Computed values

Calculations on Tl₄PbTe₃ (I4/mcm) with HSE06 hybrid DFT yield an E_form of -0.4 eV per atom.